DFT results

Bi2(SeO3)2(SeO4) (C2/c), electrons
functional: HSE06+SOC
maximum PF/τ at 300 K: 4.6 ×10¹⁰ W/(m K² s)
maximum PF/τ at 600 K: 5.7 ×10¹⁰ W/(m K² s)
maximum PF/τ at 900 K: 7.4 ×10¹⁰ W/(m K² s)

RbBe2P3O10 (C2/c), electrons
functional: HSE06+SOC
maximum PF/τ at 300 K: 3.1 ×10¹⁰ W/(m K² s)
maximum PF/τ at 600 K: 8.5 ×10¹⁰ W/(m K² s)
maximum PF/τ at 900 K: 16 ×10¹⁰ W/(m K² s)

tetragonal Al3Ru4B2 (P4/mmm, #123), electrons
functional: HSE06+SOC
maximum PF/τ at 300 K: 0.10 ×10¹⁰ W/(m K² s)
maximum PF/τ at 600 K: 0.0054 ×10¹⁰ W/(m K² s)

Li2Sn(OH)6·2H2O (P21/c), holes
functional: r2SCAN+SOC
remark: The holes are so heavy that they may hop rather than move in bands, which the calculation assumes
maximum PF/τ at 300 K: 6.7 ×10¹⁰ W/(m K² s)
maximum PF/τ at 600 K: 7.1 ×10¹⁰ W/(m K² s)
maximum PF/τ at 900 K: 7.8 ×10¹⁰ W/(m K² s)